Relaxed structures from a DFT study of the etch step I(g) → I (on the site's own Ge), with none of the surface's bonds parted (the first reaction of I• near the Ge-Ge back bond of (*Ge)3GeI) on Ge(111), with one H on each top Ge atom

They can include metastable forms and reference structures, such as a clean host or a free molecule. Learned potentials proposed many of the starting structures, and made any amorphous part.

A slab (Ge54H17I2, net moment 1 μB), relaxed in r2SCAN+rVV10 with the first 27 atoms held:
73
Lattice="11.9997 0 0 -5.9999 10.3921 0 0 0 27.5" pbc="T T F"
H 0 0 6
H 4 0 6
H 8 0 6
H -2 3.464 6
H 2 3.464 6
H 6 3.464 6
H -4 6.928 6
H 0 6.928 6
H 4 6.928 6
Ge 0 0 7.541
Ge 4 0 7.541
Ge 8 0 7.541
Ge -2 3.464 7.541
Ge 2 3.464 7.541
Ge 6 3.464 7.541
Ge -4 6.928 7.541
Ge 0 6.928 7.541
Ge 4 6.928 7.541
Ge 0 2.309 8.358
Ge 4 2.309 8.358
Ge 8 2.309 8.358
Ge -2 5.773 8.358
Ge 2 5.773 8.358
Ge 6 5.773 8.358
Ge -4 9.237 8.358
Ge 0 9.237 8.358
Ge 4 9.237 8.358
Ge 0.004 2.306 10.797
Ge 4.002 2.303 10.794
Ge 7.999 2.308 10.796
Ge -2 5.775 10.797
Ge 2.006 5.776 10.794
Ge 5.996 5.776 10.792
Ge -3.994 9.239 10.793
Ge -0.002 9.239 10.794
Ge 4.001 9.231 10.795
Ge 2.005 1.152 11.618
Ge 6.003 1.152 11.62
Ge 10.003 1.151 11.606
Ge 0.004 4.617 11.606
Ge 4.003 4.611 11.607
Ge 7.998 4.619 11.605
Ge -1.996 8.082 11.618
Ge 2 8.084 11.61
Ge 6.008 8.083 11.609
Ge 4.01 4.592 14.049
Ge 7.987 4.626 14.049
Ge 10.005 1.129 14.055
Ge 2.007 1.151 14.059
Ge 6.005 1.154 14.061
Ge 0.028 4.629 14.056
Ge -1.996 8.08 14.059
Ge 1.986 8.095 14.054
Ge 6.028 8.09 14.051
Ge -1.991 3.461 14.746
Ge 4.008 6.924 14.769
Ge -1.992 10.388 14.843
Ge 8.002 0.002 14.859
Ge 2.011 3.456 14.852
Ge 6.01 3.457 14.858
Ge -3.987 6.923 14.857
Ge 0.003 6.929 14.855
Ge -5.988 10.39 14.853
H 2.012 3.46 16.389
H 6.01 3.464 16.394
H -3.99 6.917 16.393
H 0.008 6.924 16.392
H -5.991 10.388 16.391
H -1.991 10.387 16.383
H 2.011 10.391 16.395
H 9.881 3.477 16.477
I 4.018 6.917 17.327
I 9.342 3.546 18.276

A slab (Ge54H17I2, net moment 1 μB), relaxed in r2SCAN+rVV10 with the first 27 atoms held:
73
Lattice="11.9997 0 0 -5.9999 10.3921 0 0 0 27.5" pbc="T T F"
H 0 0 6
H 4 0 6
H 8 0 6
H -2 3.464 6
H 2 3.464 6
H 6 3.464 6
H -4 6.928 6
H 0 6.928 6
H 4 6.928 6
Ge 0 0 7.541
Ge 4 0 7.541
Ge 8 0 7.541
Ge -2 3.464 7.541
Ge 2 3.464 7.541
Ge 6 3.464 7.541
Ge -4 6.928 7.541
Ge 0 6.928 7.541
Ge 4 6.928 7.541
Ge 0 2.309 8.358
Ge 4 2.309 8.358
Ge 8 2.309 8.358
Ge -2 5.773 8.358
Ge 2 5.773 8.358
Ge 6 5.773 8.358
Ge -4 9.237 8.358
Ge 0 9.237 8.358
Ge 4 9.237 8.358
Ge -0.001 2.307 10.796
Ge 4.002 2.302 10.789
Ge 8.006 2.307 10.796
Ge -1.998 5.772 10.796
Ge 1.997 5.771 10.794
Ge 6.007 5.771 10.794
Ge -3.992 9.239 10.793
Ge -0.004 9.239 10.793
Ge 4.002 9.24 10.796
Ge 2.003 1.155 11.61
Ge 6.004 1.155 11.609
Ge 10.004 1.152 11.628
Ge 0.002 4.615 11.617
Ge 4.004 4.615 11.596
Ge 8.006 4.615 11.617
Ge -1.997 8.079 11.617
Ge 2.001 8.082 11.604
Ge 6.006 8.082 11.604
Ge 2.006 1.151 14.046
Ge 6.003 1.151 14.045
Ge 4.006 4.578 14.04
Ge 1.969 8.104 14.049
Ge 6.04 8.103 14.049
Ge 10.005 1.145 14.073
Ge 0.001 4.614 14.058
Ge 8.01 4.614 14.058
Ge -1.996 8.083 14.058
Ge 4.005 6.93 14.718
Ge 4.006 0.001 14.837
Ge -1.993 3.456 14.85
Ge 1.998 3.455 14.843
Ge 6.016 3.454 14.842
Ge -0.002 6.919 14.85
Ge 0.016 0.008 14.859
Ge 7.997 0.009 14.857
Ge -3.986 6.918 14.85
H 4.009 0.005 16.377
H 6.003 3.45 16.381
H -1.991 3.464 16.389
H 2.015 3.451 16.382
H -3.989 6.927 16.389
H 0.008 6.928 16.388
H -5.953 10.384 16.393
H 1.97 10.385 16.392
I 4.009 6.788 17.315
I 4.022 9.703 18.757

A slab (Ge54H17I2, net moment 1 μB), relaxed in r2SCAN+rVV10 with the first 27 atoms held:
73
Lattice="11.9997 0 0 -5.9999 10.3921 0 0 0 25" pbc="T T F"
H 0 0 6
H 4 0 6
H 8 0 6
H -2 3.464 6
H 2 3.464 6
H 6 3.464 6
H -4 6.928 6
H 0 6.928 6
H 4 6.928 6
Ge 0 0 7.541
Ge 4 0 7.541
Ge 8 0 7.541
Ge -2 3.464 7.541
Ge 2 3.464 7.541
Ge 6 3.464 7.541
Ge -4 6.928 7.541
Ge 0 6.928 7.541
Ge 4 6.928 7.541
Ge 0 2.309 8.358
Ge 4 2.309 8.358
Ge 8 2.309 8.358
Ge -2 5.773 8.358
Ge 2 5.773 8.358
Ge 6 5.773 8.358
Ge -4 9.237 8.358
Ge 0 9.237 8.358
Ge 4 9.237 8.358
Ge -0.006 2.312 10.794
Ge 4.002 2.306 10.793
Ge 8.01 2.312 10.793
Ge -1.997 5.765 10.795
Ge 2.001 5.771 10.795
Ge 6.004 5.77 10.795
Ge -3.998 9.235 10.794
Ge 0.001 9.236 10.794
Ge 4.001 9.237 10.795
Ge 10.004 1.149 11.619
Ge 2 1.153 11.601
Ge 6.009 1.154 11.6
Ge 0.006 4.617 11.62
Ge 4.005 4.613 11.607
Ge 8.004 4.616 11.62
Ge -1.996 8.076 11.606
Ge 2.003 8.079 11.607
Ge 6.005 8.078 11.606
Ge 1.982 1.163 14.046
Ge 6.022 1.16 14.043
Ge 4.007 4.588 14.05
Ge 1.986 8.09 14.05
Ge 6.024 8.089 14.05
Ge 10.002 1.15 14.061
Ge 0.007 4.611 14.062
Ge 8.003 4.61 14.062
Ge -1.994 8.05 14.056
Ge -1.996 10.386 14.734
Ge -1.993 3.458 14.845
Ge 4.007 6.92 14.768
Ge 2.006 3.46 14.856
Ge 6.009 3.457 14.857
Ge 0.011 6.915 14.854
Ge 8.003 6.914 14.854
Ge 2.007 10.388 14.853
Ge 6.001 10.387 14.852
H 2.012 3.443 16.393
H 6.007 3.441 16.393
H -1.99 3.455 16.384
H -3.986 6.925 16.392
H 0.005 6.925 16.392
H -5.979 10.389 16.389
H 1.993 10.39 16.389
H 4.037 0.105 16.463
I 4.011 6.913 17.326
I 4.194 0.575 18.275

A slab (Ge54H17I2, net moment 1 μB), relaxed in r2SCAN+rVV10 with the first 27 atoms held:
73
Lattice="11.9997 0 0 -5.9999 10.3921 0 0 0 25" pbc="T T F"
H 0 0 6
H 4 0 6
H 8 0 6
H -2 3.464 6
H 2 3.464 6
H 6 3.464 6
H -4 6.928 6
H 0 6.928 6
H 4 6.928 6
Ge 0 0 7.541
Ge 4 0 7.541
Ge 8 0 7.541
Ge -2 3.464 7.541
Ge 2 3.464 7.541
Ge 6 3.464 7.541
Ge -4 6.928 7.541
Ge 0 6.928 7.541
Ge 4 6.928 7.541
Ge 0 2.309 8.358
Ge 4 2.309 8.358
Ge 8 2.309 8.358
Ge -2 5.773 8.358
Ge 2 5.773 8.358
Ge 6 5.773 8.358
Ge -4 9.237 8.358
Ge 0 9.237 8.358
Ge 4 9.237 8.358
Ge -0.006 2.311 10.793
Ge 4.002 2.306 10.793
Ge 8.009 2.312 10.793
Ge -1.998 5.764 10.795
Ge 2.001 5.77 10.795
Ge 6.003 5.77 10.795
Ge -3.997 9.237 10.794
Ge 0.001 9.237 10.794
Ge 4.002 9.237 10.795
Ge 10.004 1.15 11.619
Ge 1.999 1.155 11.604
Ge 6.008 1.155 11.603
Ge 0.005 4.616 11.619
Ge 4.004 4.613 11.609
Ge 8.003 4.616 11.619
Ge -1.996 8.078 11.608
Ge 2.003 8.08 11.607
Ge 6.005 8.079 11.607
Ge 1.986 1.162 14.05
Ge 6.021 1.161 14.048
Ge 10.004 1.149 14.061
Ge 0.007 4.61 14.059
Ge 4.006 4.588 14.052
Ge 8.003 4.61 14.06
Ge -1.995 8.051 14.058
Ge 1.985 8.09 14.05
Ge 6.025 8.09 14.05
Ge -1.995 10.385 14.744
Ge -1.993 3.458 14.843
Ge 4.007 6.921 14.769
Ge 2.004 3.46 14.858
Ge 6.009 3.458 14.858
Ge 0.011 6.913 14.853
Ge 8.003 6.913 14.853
Ge -5.996 10.389 14.853
Ge 2.008 10.389 14.852
H 2.006 3.447 16.394
H 6.012 3.445 16.394
H -1.99 3.458 16.383
H -3.987 6.922 16.391
H 0.006 6.921 16.39
H -5.979 10.39 16.39
H 1.995 10.39 16.39
H 4.009 0.145 16.467
I 4.011 6.913 17.327
I 4.034 0.796 18.239
